## Na2SiTeO6 (R3)
PBEsol results
calculated smallest valence-to-conduction band gap at the same k-point: 3.389 eV

## Ga5Al3Sb4As4 (Amm2, #38), +1.5% uniaxial strain along [100]
PET-OMat-S (machine-learned potential) results
E_strain: 1.626 meV per atom
applied uniaxial stress (σ > 0 for tension): 1.260 GPa